Calculated properties

Within DFT (r2SCAN), a Ga atom (bonded to 4 O; to 5 O without the defect; 1.90 Å from the defect) at an O vacancy (charge +2; the missing O was bonded to 1 Ga and 2 Zn; nearest metals Ga at 1.9 Å, Zn at 2.9 Å, Ga at 2.9 Å, Zn at 3.0 Å and Zn at 3.1 Å) in a-GaZnO (Ga:Zn = 2:1) (remark: such values missed their lab check; a learned potential made the glass) is found to have a ⁷¹Ga quadrupole coupling C_Q (eQV_zz/h) of 40.2 MHz and an asymmetry parameter η of the electric field gradient tensor of 0.23.
A Ga atom (bonded to 5 O at 1.88 to 2.08 Å) in amorphous phase of In-Ga-Zn-O with 2:2:1 cation stoichiometry (defect-free, quenched sample 6) was studied in LAK on r2SCAN geometries (remark: such values missed their lab check; a learned potential made the glass), where its ⁷¹Ga quadrupole coupling C_Q (eQV_zz/h) equals 13.7 MHz.
A Ga atom (bonded to 4 O; 3.79 Å from the defect) at interstitial H (charge -1; as H on metal; nearest metals In at 1.8 Å, In at 2.0 Å, Ga at 2.8 Å, In at 3.0 Å and In at 3.6 Å) in a-InGaO (In:Ga = 1:2) was studied in DFT (r2SCAN) (remark: such values missed their lab check; a learned potential made the glass; usually not the lowest form at this charge; includes a lasting rearrangement of the glass), where its ⁷¹Ga quadrupole coupling C_Q (eQV_zz/h) equals 19.2 MHz and its asymmetry parameter η of the electric field gradient tensor equals 0.61.
Within HSE06 on r2SCAN geometries, a Ga atom (bonded to 5 O; 3.77 Å from the defect) at interstitial H (charge -1; as H on metal; nearest metals Ga at 1.8 Å, In at 1.8 Å, In at 2.9 Å, Ga at 3.0 Å and Ga at 3.3 Å) in amorphous In-Ga oxide (In:Ga = 2:1) (remark: such values missed their lab check; a learned potential made the glass; usually not the lowest form at this charge) is found to have a ⁷¹Ga quadrupole coupling C_Q (eQV_zz/h) of -24.4 MHz.
A Ga atom (bonded to 4 O; 3.37 Å from the defect) at interstitial H (charge -1; as H on metal; nearest metals Ga at 1.6 Å, Zn at 1.7 Å, In at 3.3 Å, Ga at 3.4 Å and In at 3.4 Å) in amorphous InGaZnO4 of low density (5.24 g/cm³) was studied in DFT (r2SCAN) (remark: such values missed their lab check; a learned potential made the glass; usually not the lowest form at this charge), where its ⁷¹Ga quadrupole coupling C_Q (eQV_zz/h) equals -13.1 MHz and its asymmetry parameter η of the electric field gradient tensor equals 0.08.
Within r2SCAN with semicore states, a Ga atom (bonded to 4 O at 1.83 to 1.86 Å) in amorphous In-Ga-Zn oxide (In:Ga:Zn = 3:1:2) (defect-free, quenched sample 1) (remark: such values missed their lab check; a learned potential made the glass) is found to have a ⁷¹Ga quadrupole coupling C_Q (eQV_zz/h) of -12.3 MHz.
Within LAK on r2SCAN geometries, a Ga atom (bonded to 4 O; 2.98 Å from the defect) at interstitial H (charge +1; as a hydroxyl; nearest metals Zn at 2.4 Å, In at 2.7 Å, Ga at 2.8 Å, In at 2.8 Å and Zn at 3.0 Å) in amorphous phase of In-Ga-Zn-O with 5:1:3 cation stoichiometry (remark: such values missed their lab check; a learned potential made the glass) is found to have a ⁷¹Ga quadrupole coupling C_Q (eQV_zz/h) of -13.0 MHz.
Within r2SCAN with semicore states, a Ga atom (bonded to 5 O at 1.82 to 2.06 Å) in amorphous In-Ga oxide (In:Ga = 3:1) (defect-free, quenched sample 2) (remark: such values missed their lab check; a learned potential made the glass) is found to have a ⁷¹Ga quadrupole coupling C_Q (eQV_zz/h) of -18.6 MHz.
A Ga atom (bonded to 4 O; 2.63 Å from the defect) at interstitial H (charge +1; as a hydroxyl; nearest metals Ga at 2.5 Å, Ga at 2.6 Å, In at 2.7 Å, In at 3.0 Å and In at 3.0 Å) in amorphous In-Ga oxide (In:Ga = 1:1) was studied in HSE06 on r2SCAN geometries (remark: such values missed their lab check; a learned potential made the glass), where its ⁷¹Ga quadrupole coupling C_Q (eQV_zz/h) equals 10.0 MHz.
A Ga atom (bonded to 4 O; 3.44 Å from the defect) at an O vacancy holding one H (charge -1; as H on metal; the missing O was bonded to 1 In, 2 Ga and 1 Zn; nearest metals Ga at 1.6 Å, In at 1.8 Å, Ga at 2.1 Å, Zn at 2.6 Å and Zn at 3.6 Å) in amorphous phase of In-Ga-Zn-O with 1:2:1 cation stoichiometry was studied in HSE06 on r2SCAN geometries (remark: such values missed their lab check; a learned potential made the glass; metals trap two of the electrons, and in HSE06 such forms are almost never as stable as charge +1), where its ⁷¹Ga quadrupole coupling C_Q (eQV_zz/h) equals -25.1 MHz.
Within DFT (r2SCAN), a Ga atom (bonded to 4 O; 3.14 Å from the defect) at interstitial H (charge +1; as a hydroxyl; nearest metals Zn at 2.4 Å, Ga at 2.5 Å, In at 2.7 Å, Zn at 2.8 Å and Ga at 3.1 Å) in amorphous phase of In-Ga-Zn-O with 2:1:1 cation stoichiometry (remark: such values missed their lab check; a learned potential made the glass; the sign means little, as η is near 1) is found to have a ⁷¹Ga quadrupole coupling C_Q (eQV_zz/h) of -19.2 MHz and an asymmetry parameter η of the electric field gradient tensor of 0.98.
Within HSE06 on r2SCAN geometries, a Ga atom (bonded to 4 O at 1.84 to 1.90 Å) in amorphous phase of In-Ga-Zn-O with 1:3:6 cation stoichiometry (defect-free, quenched sample 3) (remark: such values missed their lab check; a learned potential made the glass) is found to have a ⁷¹Ga quadrupole coupling C_Q (eQV_zz/h) of 7.8 MHz.
A Ga atom (bonded to 4 O; 3.59 Å from the defect) at an O vacancy holding one H (charge -1; as H on metal; the missing O was bonded to 3 In and 1 Zn; nearest metals Zn at 1.9 Å, In at 2.2 Å, In at 2.6 Å, In at 3.1 Å and Zn at 3.7 Å) in amorphous phase of In-Ga-Zn-O with 1:1:2 cation stoichiometry was studied in LAK on r2SCAN geometries (remark: such values missed their lab check; a learned potential made the glass; metals trap two of the electrons, and in HSE06 such forms are almost never as stable as charge +1; includes a lasting rearrangement of the glass), where its ⁷¹Ga quadrupole coupling C_Q (eQV_zz/h) equals -13.1 MHz.
A Ga atom (bonded to 4 O at 1.85 to 1.88 Å) in amorphous phase of In-Ga-Zn-O with 1:3:2 cation stoichiometry (defect-free, quenched sample 5) was studied in r2SCAN with semicore states (remark: such values missed their lab check; a learned potential made the glass; the sign means little, as η is near 1), where its ⁷¹Ga quadrupole coupling C_Q (eQV_zz/h) equals 12.6 MHz.
A Ga atom (bonded to 4 O; 3.80 Å from the defect) (the higher in coupling of 2 such) at an O vacancy holding one H (charge -1; as H on metal; the missing O was bonded to 4 Zn; nearest metals Zn at 1.6 Å, Zn at 1.8 Å, Zn at 1.9 Å, Zn at 2.1 Å and Zn at 2.9 Å) in a-GaZnO (Ga:Zn = 1:2) was studied in HSE06 on r2SCAN geometries (remark: such values missed their lab check; a learned potential made the glass; it may ionize in a larger cell; metals trap two of the electrons, and in HSE06 such forms are almost never as stable as charge +1), where its ⁷¹Ga quadrupole coupling C_Q (eQV_zz/h) equals 14.0 MHz.
Within r2SCAN with semicore states, a Ga atom (bonded to 4 O at 1.83 to 1.89 Å) in amorphous phase of In-Ga-Zn-O with 4:2:3 cation stoichiometry (defect-free, quenched sample 5) (remark: such values missed their lab check; a learned potential made the glass) is found to have a ⁷¹Ga quadrupole coupling C_Q (eQV_zz/h) of -14.6 MHz.
Within HSE06 on r2SCAN geometries, a Ga atom (bonded to 4 O; 3.97 Å from the defect) at interstitial H (charge -1; as a hydroxyl; nearest metals Ga at 2.6 Å, Ga at 2.6 Å, Ga at 2.8 Å, Ga at 2.9 Å and Ga at 3.1 Å) in amorphous Ga2O3 (remark: such values missed their lab check; a learned potential made the glass; metals trap two of the electrons, and in HSE06 such forms are almost never as stable as charge +1; includes a lasting rearrangement of the glass) is found to have a ⁷¹Ga quadrupole coupling C_Q (eQV_zz/h) of 27.5 MHz.
Within DFT (r2SCAN), a Ga atom (bonded to 4 O; 3.61 Å from the defect) at an O vacancy (charge 0; the missing O was bonded to 1 Ga and 3 Zn; nearest metals Ga at 1.6 Å, Zn at 1.8 Å, Zn at 2.5 Å, Zn at 2.7 Å and Ga at 3.6 Å) in amorphous Ga-Zn oxide (Ga:Zn = 1:1) (remark: such values missed their lab check; a learned potential made the glass) is found to have a ⁷¹Ga quadrupole coupling C_Q (eQV_zz/h) of 25.9 MHz and an asymmetry parameter η of the electric field gradient tensor of 0.52.
Within LAK on r2SCAN geometries, a Ga atom (bonded to 5 O; 3.21 Å from the defect) at an O vacancy holding one H (charge +1; as H on metal; the missing O was bonded to 3 Ga; nearest metals Ga at 1.8 Å, Ga at 2.3 Å, Ga at 2.8 Å, Ga at 3.0 Å and Ga at 3.1 Å) in amorphous phase of In-Ga-Zn-O with 1:4:1 cation stoichiometry (remark: such values missed their lab check; a learned potential made the glass) is found to have a ⁷¹Ga quadrupole coupling C_Q (eQV_zz/h) of 7.1 MHz.
Within LAK on r2SCAN geometries, a Ga atom (bonded to 4 O; 3.43 Å from the defect) at an O vacancy (charge 0; the missing O was bonded to 3 Ga; nearest metals Ga at 1.5 Å, Ga at 1.6 Å, Ga at 2.2 Å, Ga at 3.4 Å and Ga at 3.7 Å) in amorphous Ga-Zn oxide (Ga:Zn = 5:1) (remark: such values missed their lab check; a learned potential made the glass) is found to have a ⁷¹Ga quadrupole coupling C_Q (eQV_zz/h) of -18.2 MHz.